DFT results

CuGaSi2O6 (#146) was studied in HSE06, where its calculated Eg equals 2.40 eV. Within rSCAN, Ni6Zn2N (nickel zinc nitride) (#123) is found to have a calculated Eg of 0.00 eV.